DFT results

According to rev-vdW-DF2, BH3 adsorbed on Mo(321) precovered with 7.2 Cl per nm² (1.11 nm² cell) (remark: the layer rearranges into a higher form than its reference, and a lower one may exist) has a minimum adsorbate–surface B–Mo distance of 2.33 angstrom, a minimum adsorbate–surface H–Mo distance of 1.90 angstrom and a d_max(B-H) within the adsorbate of 1.42 angstrom.